Computed values

DFT-r2SCAN predicts that Mo migration by the interstitial mechanism in NiSi2 (Fm-3m) has a Q$_{Bader}$(Mo), lowest-energy state of 0.14 e, a Mo magnetic moment in the lowest-energy configuration of 0 Bohr magnetons, a ΔV$_{rel}$ (ground state) of 13.7 Å³, a closest Mo-Si contact in the lowest-energy structure of 2.48 Å and a closest Mo-Ni contact in the lowest-energy structure of 2.76 Å.
r2SCAN on r2SCAN+rVV10 geometries predicts that a Mo atom (in C5MoO5; bonded to 5 C, and to N and Si of the surface) of reacted Mo(CO)6 (split into C5MoO5 (on N and Si) and CO (on N and Si)) on bare β-Si$_{3}$N$_{4}$ (0001) surface (coverage 0.67 per nm²) (remark: the surface is metastable, as it has a lower form; other products may be lower) has a ground-state partial charge on Mo from Bader analysis of 1.31 e, a QTAIM charge of Mo in the presence of the core hole, including the hole's charge of 0.92 e and a ΔN$_{Bader}$ of the adsorbate (core-hole state minus ground state, overestimates charge transfer) of 0.58.
r2SCAN on r2SCAN+rVV10 geometries gives a surface Mo atom (bonded to 10 Mo, and to F and Si of the adsorbate; level with the adsorbate-free surface's top heavy atom) beside intact adsorbed SiF2 on Mo(110) (clean surface) (coverage 0.89 per nm²) a ground-state partial charge on Mo from Bader analysis of 0.16 e and a QTAIM charge of Mo in the presence of the core hole, including the hole's charge of -0.28 e.